Within HSE06, Al substituting for Ti in a TiN(001)/monoclinic ZrO2(010)/TiN(001) stack (electrode termination layer at interface 1, bonded to 5 N and 1 O atoms, sheet density 9.2×10¹³/cm²) (remark: one site in one model; a hybrid's energy for a metal is a doubtful reference; not checked against measurements) is found to have a formation energy at the electrode's Fermi level (against fcc Al and hcp Ti) of 1.51 eV.

Within PBEsol, C on N's site in a stack of monoclinic HfO2(010) between TiN(001) electrodes (in the electrode's outer plane at interface 1, at a site bonded to 5 Ti, 9.4×10¹³ per cm²) (remark: one site in one model; not checked against measurements) is found to have a formation energy at the electrode's Fermi level (against graphite and N2 molecules) of 2.22 eV.

Al on Hf's site in a stack of orthorhombic Hf0.5Zr0.5O2 between TiN(111) electrodes with 5.6 more O per nm² (3.1 Å from the electrode's outer plane at interface 1, in the orthorhombic Hf0.5Zr0.5O2, at a site bonded to 7 O, 6.3×10¹³ per cm²) was studied in HSE06 (remark: one site in one model; run without spin; a hybrid's energy for a metal is a doubtful reference; not checked against measurements), where its formation energy at the electrode's Fermi level (against fcc Al and hcp Hf) equals 0.86 eV.

O_i in an Mo(110)/a-Al2O3/Mo(110) stack (1.3 Å from the outermost electrode layer at interface 2, areal density 8.9×10¹³ cm⁻²) was studied in HSE06 (remark: one site in one model; not checked against measurements), where its formation energy at the electrode's Fermi level (against O2 molecules) equals -3.72 eV.